Calculations on NaTiS2 (P-3m1) with mBEEF yield a theoretical band gap of 0.00 eV.

Calculations on tetragonal AlGaTe2 (No. 129) (m/n superlattice, m = 2, n = 2) with HSE06 hybrid DFT yield a theoretical band gap of 0.00 eV.

With HSE06+D3(BJ), we obtain for hexagonal TaNbS4 (No. 187) (m/n superlattice, m = 1, n = 1) an enthalpy of formation of -1.28 eV per atom.

Calculations on orthorhombic BaSrFe2Co2P4 (No. 21) (m/n superlattice, m = 1, n = 1) with HSE06 hybrid DFT yield a volume per atom of 16.7 Å^3/atom.